gaseous ZrF2Cl, name: chlorodifluorozirconium
functional: r2SCAN-D4//ωB97X-D3(BJ)
vertical IP: 8.12 eV

gaseous BCl(OH2), name: aquachloroboron
functional: PBE0-D3(BJ)//ωB97X-D3(BJ)
remark: not checked against measurements
vertical IP: 10.21 eV
adiabatic IE: 7.05 eV
EA_v: 0.34 eV

gaseous TiF2(NMe2), name: (dimethylamido)difluorotitanium
functional: B2GP-PLYP-D3(BJ)//ωB97X-D3(BJ)
remark: not checked against measurements
vertical IP: 7.46 eV
adiabatic IE: 7.32 eV
EA_v: 0.32 eV

gaseous Hf(SiCl3)Cl3, name: trichloro(trichlorosilyl)hafnium
functional: B2GP-PLYP-D3(BJ)//ωB97X-D3(BJ)
remark: not checked against measurements
vertical IP: 9.82 eV
adiabatic ionization energy (rearranged cation): 8.53 eV
EA_v: 1.44 eV
EA_ad: 1.88 eV
E(neutral) − E(anion) at the anion's equilibrium geometry: 2.49 eV

gaseous IrCl2Br2, name: dibromodichloroiridium
functional: PBE0-D3(BJ)//ωB97X-D3(BJ)
remark: not checked against measurements; a ground state's spin is unsure
vertical IP: 9.17 eV
adiabatic IE: 8.90 eV
EA_v: 3.43 eV
EA_ad: 4.40 eV

gaseous Zr(allyl)Cl3, name: (allyl)trichlorozirconium
functional: r2SCAN-D4//ωB97X-D3(BJ)
remark: not checked against measurements
vertical IP: 8.82 eV
adiabatic IE: 8.26 eV
EA_v: 0.99 eV
EA_ad: 1.61 eV
E(neutral) − E(anion) at the anion's equilibrium geometry: 2.03 eV

gaseous Si(NH3), name: amminesilicon
functional: ωB97M-V//ωB97X-D3(BJ)
remark: not checked against measurements
vertical IP: 6.33 eV
adiabatic IE: 6.27 eV
EA (adiabatic, anion made up of loosely associated fragments): 0.57 eV
anion VDE (anion is a weakly bound complex of fragments): 1.48 eV

gaseous AlH3(OH2), name: aquatrihydridoaluminium
functional: CCSD(T)//ωB97X-D3(BJ)
remark: not checked against measurements
vertical IP: 10.36 eV
adiabatic IE: 9.10 eV

gaseous Zr(CF3)Cl3, name: trichloro(trifluoromethyl)zirconium
functional: ωB97M-V//ωB97X-D3(BJ)
remark: not checked against measurements
vertical IP: 11.19 eV
adiabatic ionization energy (rearranged cation): 9.66 eV
EA_v: 1.56 eV
EA_ad: 2.11 eV
E(neutral) − E(anion) at the anion's equilibrium geometry: 2.61 eV

gaseous Ag(N2), name: (dinitrogen)silver
functional: r2SCAN-D4//ωB97X-D3(BJ)
remark: not checked against measurements
vertical IP: 7.68 eV
adiabatic IE: 7.10 eV
EA_v: 1.22 eV
EA_ad: 1.23 eV
E(neutral) − E(anion) at the anion's equilibrium geometry: 1.24 eV

gaseous CrOF, name: fluorooxochromium
functional: B2GP-PLYP-D3(BJ)//ωB97X-D3(BJ)
remark: not checked against measurements; spin-contaminated
vertical IP: 10.02 eV
adiabatic IE: 9.52 eV
EA_v: 1.55 eV
EA_ad: 1.82 eV
E(neutral) − E(anion) at the anion's equilibrium geometry: 1.90 eV

gaseous ZrCl2(OMe)2, name: dichlorodimethoxozirconium
functional: ωB97M-V//ωB97X-D3(BJ)
remark: not checked against measurements
vertical IP: 10.78 eV
adiabatic IE: 9.99 eV
EA_ad: 0.48 eV
E(neutral) − E(anion) at the anion's equilibrium geometry: 1.72 eV

gaseous SiMe3(OiPr), name: isopropoxytrimethylsilane
functional: PBE0-D3(BJ)//ωB97X-D3(BJ)
remark: not checked against measurements
vertical IP: 9.22 eV
adiabatic IE: 8.88 eV

gaseous SeCl3, name: selenium trichloride
functional: CCSD(T)//ωB97X-D3(BJ)
remark: not checked against measurements
vertical IP: 9.34 eV
adiabatic IE: 8.00 eV
EA_v: 3.02 eV
E(neutral) − E(anion) at the anion's equilibrium geometry: 4.29 eV

gaseous MoCl2, name: molybdenum dichloride
functional: PBE0-D3(BJ)//ωB97X-D3(BJ)
remark: not checked against measurements
vertical IP: 8.83 eV
adiabatic IE: 8.64 eV
EA_v: 1.72 eV
EA_ad: 2.38 eV
E(neutral) − E(anion) at the anion's equilibrium geometry: 2.78 eV

gaseous TiOCl2, name: dichlorooxotitanium
functional: ωB97M-V//ωB97X-D3(BJ)
remark: not checked against measurements
vertical IP: 11.83 eV
adiabatic IE: 11.12 eV
EA_v: 2.30 eV
EA_ad: 2.63 eV
E(neutral) − E(anion) at the anion's equilibrium geometry: 2.95 eV